Crystal & Space group & Functional & Remark & Energy of mixing from InGaAl2O6 and InGaSc2O6 in the Cm structure [meV/atom] \\
\hline
InGaScAlO6 & Cm & MACE-MPA-0 (machine-learned potential) & doubtful: the cell and its end members may not have kept one structure & 13.58 \\